Crystal & Symmetry & System & Functional & Remark & Result \\
\hline
Al$_8$Cu$_6$Ni & Pm-3m, no. 221 & - & r2SCAN & - & shear elastic modulus 65 GPa; Young's modulus of elasticity 168 GPa \\
Ti3C2O2 & R-3m & - & r2SCAN & - & shear elastic modulus 49 GPa; Young's modulus of elasticity 124 GPa \\
ReMo$_5$CuCa$_{17}$O$_{36}$ & P1, no. 1 & without spin polarization & r2SCAN & - & formation energy from the elements -2.83 eV/atom \\
Sn$_6$InCd$_6$Ag$_{14}$GdTe$_{14}$Se$_{14}$ & P1, no. 1 & - & r2SCAN+rVV10 & - & density ρ 5.95 g/cm3; ΔE vs. competing phases 74 meV/atom; cohesive energy E$_c$ 3.08 eV/atom \\
Re$_2$Mo$_3$Ba$_3$Cs$_2$O$_{20}$ & Cc, no. 9 & - & r2SCAN & - & formation energy from the elements -2.46 eV/atom \\
IrCuO$_2$ & R-3m, no. 166 & - & r2SCAN & - & magnetic moment 0.00 μB per atom \\
Nb$_2$SiP$_3$ & P-4m2, no. 115 & - & r2SCAN & - & density ρ 5.63 g/cm3; ΔE vs. competing phases 100 meV/atom; cohesive energy E$_c$ 5.31 eV/atom; electronic density of states at the Fermi level N(E$_F$) 0.31 per eV per atom \\
Zr$_2$LaCN$_2$ & P-3m1, no. 164 & (01-11) surface plane & r2SCAN & - & γ$_{surf}$ 1.44 J/m2 \\
Ga$_2$La$_2$I & P6$_3$/mmc, no. 194 & - & r2SCAN+rVV10 & - & magnetic moment 0.00 μB per atom \\
CeIn$_5$B$_6$O$_{18}$ & P-3, no. 147 & neutral O vacancy defect (Vac$_{O}$) & r2SCAN & - & net magnetic moment of the vacancy supercell relative to the pristine supercell 0.00 μB \\
Be$_3$Co$_2$ & R-3m, no. 166 & - & r2SCAN & - & density ρ 5.54 g/cm3; ΔE vs. competing phases 64 meV/atom; cohesive energy E$_c$ 4.31 eV/atom; electronic density of states at the Fermi level N(E$_F$) 0.58 per eV per atom \\
TcTa$_3$S$_6$ & P6$_3$22, no. 182 & - & r2SCAN & - & magnetic moment 0.00 μB per atom \\
Mn$_2$TcV$_3$ & Cmmm, no. 65 & - & r2SCAN & - & mean formation energy of a set of vacancies 2.87 eV \\
MoCa$_3$O$_6$ & R3, no. 146 & - & r2SCAN+U, of the electrons alone, at long wavelengths & - & optical anisotropy Δn 0.020; refractive index 2.033 \\
Cd$_2$Ba$_2$As$_2$S & R-3m, no. 166 & - & QSGW with the vertex & - & quasiparticle band gap from QSGW including vertex corrections 1.57 eV; minimum vertical gap E$_g$,dir at the vertex-corrected QSGW level 1.62 eV \\
Cu$_3$Li$_5$Cs$_8$Te$_8$ & Pm, no. 6 & (100) surface plane & r2SCAN+rVV10 & about 1.2 eV less on a face of like energy & CBM depth below vacuum (semi-local functional) 1.07 eV; E$_{vac}$ − E$_{VBM}$ (semilocal DFT) 2.70 eV \\
N$_2$H$_8$ThW$_6$S$_{20}$Br$_{14}$ & P-1, no. 2 & (001) surface plane & HSE06, as a correction to r2SCAN+rVV10 & - & ionization energy (HSE06) 5.10 eV; depth of the HSE06 conduction band minimum below the vacuum level 2.09 eV \\
Au$_3$Ag$_2$Pt$_3$B & P-62m, no. 189 & - & r2SCAN & - & formation energy from the elements -0.01 eV/atom \\
GaZn$_4$Ir$_8$Si$_3$ & Pm-3m, no. 221 & interstitial H atom (H$_{i}$) & r2SCAN & - & H–host binding energy for a single guest atom -1.45 eV; V(host + one H atom) − V(host) 4.8 Å^3; change in total magnetic moment of the cell on adding one H atom 0.00 μB \\
IrBa$_2$O$_5$ & Pnma, no. 62 & - & HSE06 & - & calculated E$_g$^dir 2.08 eV \\
Os$_2$WHf$_3$N & Fd-3m, no. 227 & (100) surface plane & r2SCAN & - & γ$_{surf}$ 3.02 J/m2 \\
Zr$_3$N & R-3c, no. 167 & - & r2SCAN & - & bulk modulus K 140 GPa \\
Ac2Mo3O12 & C2/c & - & r2SCAN & - & density ρ 5.60 g/cm3; ΔE vs. competing phases -106 meV/atom; cohesive energy E$_c$ 6.17 eV/atom \\
Al$_2$BeB$_2$ & Cmmm, no. 65 & - & r2SCAN & - & bulk modulus K 157 GPa \\
Ba$_{31}$O$_{31}$HBr & P1, no. 1 & - & PBE0 & - & calculated E$_{gap}$ 4.24 eV \\
CuInSiS4 & I-4 & - & r2SCAN+rVV10 & - & formation energy from the elements -0.70 eV/atom \\
RbCu3Al4O8 & R-3m & - & r2SCAN & - & shear elastic modulus 85 GPa; Young's modulus of elasticity 218 GPa \\
SmRu2P2 (samarium ruthenium phosphide) & #139 & - & r2SCAN & - & formation energy from the elements -1.14 eV/atom \\
rubidium metatitanate (Rb$_2$TiO$_3$) & Cmce, no. 64 & - & r2SCAN & - & V/N 19.9 Å3/atom \\
Sc$_2$ZnCdCs$_2$Se$_3$S$_3$ & Amm2, no. 38 & - & r2SCAN & - & formation energy from the elements -1.56 eV/atom \\
GaSnTaO6 & P42nm & - & r2SCAN & - & high-frequency dielectric constant ε$_∞$ used in the polaron model 4.51; total (electronic + ionic) dielectric constant used for polaron modeling 20.4; mean LO-phonon energy E$_{LO}$ 81 meV \\
AlFe$_2$B$_2$ & Pbam, no. 55 & - & r2SCAN & - & formation energy from the elements -0.32 eV/atom \\